Simulation summary

rhombohedral ordered NaTa0.5Nb0.5O3 [R3] by SevenNet-l3i5 (machine-learned potential) (remark: without LO-TO splitting) -> highest-frequency Γ mode without LO–TO splitting 892 cm-1
hexagonal CoNbS4 [P-6m2] by PBE+D3(BJ) -> average volume per atom 17.1 A^3/atom